DFT results

crystal	space group	case	method	remark	result	experiment
Pb<sub>3</sub>La<sub>7</sub>O<sub>2</sub>	Cmmm, #65	-	r²SCAN	-	incompressibility 62 GPa	-
InMg<sub>8</sub>	C2/m, #12	(20-1) surface plane	r²SCAN	-	WF 3.7 eV	-
BaSi<sub>6</sub>ON<sub>8</sub>	Imm2, #44	-	r²SCAN	-	shear modulus μ 110 GPa; Young's modulus 274 GPa	-
NbGaSr<sub>2</sub>O<sub>6</sub>	I4/m, #87	-	r²SCAN+U	-	formation energy -3.1 eV per atom	-
barium trimolybdate (BaMo<sub>3</sub>O<sub>10</sub>)	P2<sub>1</sub>/c, #14	-	r²SCANh	-	ε<sub>inf</sub> 4.16; lowest Γ-point optical vibrational wavenumber 40 cm^-1; top of the phonon spectrum at Γ with the LO–TO correction applied 1028 cm^-1	-
HfLaSbO<sub>6</sub>	P312, #149	-	HSE06	-	theoretical lowest direct bandgap 5.25 eV; theoretical E<sub>g</sub>^SOC 5.19 eV	-
chalcopyrite lithium aluminum telluride	-	-	fully quasi-harmonic phonons in HSE06 (with r²SCAN's k-mesh correction)	-	mean linear thermal expansivity at T = 300 K from fully quasi-harmonic HSE06 phonons 12.0 ×10⁻⁶ K⁻¹	-
cubic hafnium(IV) nitride	I-43d, #220	-	r²SCAN	-	incompressibility 216 GPa	bulk modulus = 227 GPa (cubic (c-Hf3N4))
Tl3SbBr6	P21/c	-	r²SCAN with independent particles and HSE06's gap, where absorption reaches 1 per μm	-	photon energy at which the absorption coefficient reaches 1 μm⁻¹ 2.48 eV	-
ordered SiTe<sub>0.875</sub>S<sub>0.125</sub>	R3m, #160	-	Boltzmann equation in r²SCAN+rVV10	without scattering by electrons	highest-to-lowest directional ratio of lattice thermal conductivity κ<sub>l</sub> at 300 K obtained by solving the BTE with r2SCAN force constants 1.26; lowest principal lattice thermal conductivity at 300 K from the phonon Boltzmann equation with r2SCAN force constants 2.48 W/m·K; average κ<sub>lat</sub> (r2SCAN+vdW, 300 K) 2.9 W/m·K	-
InZnAgSe<sub>3</sub>	C222<sub>1</sub>, #20	temperature: 300	r²SCAN+rVV10	-	highest principal lattice thermal conductivity (LTC) at 300 K from an r2SCAN phonon BTE calculation 1.01 W/m·K; mean κ<sub>lat</sub> at 300 K with no phonon–isotope scattering (r2SCAN phonon BTE) 0.88 W/m·K; four-phonon scattering fraction for heat-carrying modes at 300 K from the Boltzmann transport equation with r2SCAN 36.9 %; r2SCAN BTE mean free path Λ<sub>50</sub> at 50% thermal conductivity accumulation at 300 K 6.4 nm; a-axis lattice thermal conductivity at 300 K (r2SCAN, phonon BTE) 0.73 W/m·K; κ<sub>L</sub> along b at 300 K (r2SCAN, phonon BTE) 0.89 W/m·K	-
germanium disulfide (GeS<sub>2</sub>)	I-42d, #122	temperature: 300	Boltzmann equation in PET-OMAD, on a structure that the potential relaxed and DFT didn't	-	fractional contribution of the wave-like channel to κ<sub>ph</sub> at T = 300 K from the BTE using a machine-learning potential (MLP) 2.26 %; τ<sub>4ph</sub>⁻¹/τ<sub>tot</sub>⁻¹ for heat-carrying phonons at T = 300 K (machine-learned potential, Boltzmann equation) 17.7 %; thermal-conductivity-weighted median phonon mean free path at 300 K from the BTE with a machine-learning interatomic potential 21.1 nm; lattice contribution to the a-axis thermal conductivity at 300 K (MLFF + BTE) 3.62 W/m·K; b-axis lattice thermal conductivity at 300 K (machine-learned interatomic potential, phonon BTE) 3.62 W/m·K; κ<sub>ph</sub> ∥ c (300 K, BTE, ML potential) 5.07 W/m·K	-
CsCl-type IrSc	-	(111) surface plane	r²SCAN	-	WF 3.8 eV	-
Zn<sub>2</sub>CaGe<sub>2</sub>	I4/mmm, #139	-	Meep, on r²SCAN+rVV10	-	wire grid polarizer contrast ratio at 193 nm 12.1 dB; wire-grid polarizer transmittance at 193 nm 30 %	-
Ba2YAs3	C2/m	-	r²SCAN	-	shear modulus μ 10 GPa; Young's modulus 28 GPa	-
SnNi<sub>2</sub>Ho<sub>2</sub>	P4/mbm, #127	-	r²SCAN	-	atomic volume 19 Å³/atom	-
AlFe<sub>2</sub>Nd	Pmma, #51	-	r²SCAN+DMFT at 600 K with a fixed double counting	-	relative change in ρ at one-tenth of the assumed scattering rate 17 %; thermoelectric power factor S²σ of the paramagnetic phase at 600 K from DMFT 0.7 μW/(cm K²); paramagnetic-state electron thermal conductivity at 600 K from dynamical mean-field theory 11.2 W/m·K	-
AlMnAu<sub>2</sub>	Fm-3m, #225	(211) surface plane	r²SCAN	-	surface energy 1.1 J m⁻²	-
Cs<sub>5</sub>Te<sub>3</sub>	I4/m, #87	-	HSE06	-	theoretical E<sub>g</sub> 1.3 eV	-
Mn<sub>3</sub>LiI<sub>8</sub>	R-3m, #166	temperature: 300, mass of: Li, mass: 108.0	Boltzmann equation in r²SCAN+rVV10, with Li's mass set to 108	without scattering by electrons or spins; metallic, and in good metals electrons carry most of the heat; the lattice part leaves out scattering by electrons, so may be too high	average lattice thermal conductivity at 300 K (BTE, r2SCAN) with the atomic mass of one element changed 0.84 W/m·K; lattice thermal conductivity along the most conductive direction at 300 K (BTE, r2SCAN, atomic mass of one element changed) 1.08 W/m·K; r2SCAN BTE phonon thermal conductivity κ<sub>ph</sub> in the direction of poorest heat conduction at 300 K, with one element assigned a different mass 0.37 W/m·K; κ<sub>L</sub>,max/κ<sub>L</sub>,min at 300 K (r²SCAN, BTE, mass of one element modified) 2.90; isotopically pure average lattice thermal conductivity at 300 K (r2SCAN, BTE, one element's mass changed) 0.85 W/m·K; a-axis lattice thermal conductivity κ<sub>lat</sub> at 300 K with mass substitution on one element (r2SCAN, phonon BTE) 1.08 W/m·K	-
Pd<sub>2</sub>CsO<sub>3</sub>	R-3m, #166	-	HSE06	-	theoretical E<sub>g</sub> 2.1 eV	-
Zr<sub>3</sub>Te<sub>2</sub>	I4/mmm, #139	-	vdW-DF-cx	-	formation energy -0.8 eV per atom	-
AuCaP	P6<sub>3</sub>/mmc, #194	-	r²SCAN	-	formation energy -1.0 eV per atom	-
boron subarsenide (B<sub>6</sub>As)	R-3m, #166	-	Boltzmann equation in r²SCAN	-	r2SCAN BTE coherent share of κ<sub>lat</sub> at 300 K 0.14 %; highest-to-lowest directional ratio of lattice thermal conductivity κ<sub>l</sub> at 300 K obtained by solving the BTE with r2SCAN force constants 1.21; lowest principal lattice thermal conductivity at 300 K from the phonon Boltzmann equation with r2SCAN force constants 121.77 W/m·K; average phonon linewidth-to-frequency ratio at 300 K from the Boltzmann transport equation with r2SCAN 0.18 %; average lattice thermal conductivity at 300 K (r2SCAN) 139.2 W/m·K	thermal conductivity = 120 W/(m K) (boron carbide type, rhombohedral, 300 K, crystal orientation not reported)